GGA-PBEsol run on ZrCoGeSi in Pm finished: formation energy = -0.5 eV/atom
DFT-LDA run on YGa2N3 in P21/m finished: formation energy = -0.9 eV/atom
GGA-PBEsol run on In2CuSn in P3m1 (remark: doubtful: it includes the strain energy of another functional's geometry) finished: formation energy = 0.1 eV/atom
r2SCAN meta-GGA run on RuNiAl2 in P4/mmm (remark: doubtful: it includes the strain energy of another functional's geometry) finished: formation energy = -0.8 eV/atom
DFT-LDA run on Li3BiSe3 in R3c (remark: doubtful: it includes the strain energy of another functional's geometry) finished: formation energy = -0.9 eV/atom
GGA-PBE run on TmVSi3 in P63/mmc finished: formation energy = -0.5 eV/atom
SevenNet-0 (machine-learned potential) run on Ba3Al2ZrO8 in Cm finished: formation energy = -2.9 eV/atom
PBE+U run on GdMn4In8 in I4/mmm finished: formation energy = 0.0 eV/atom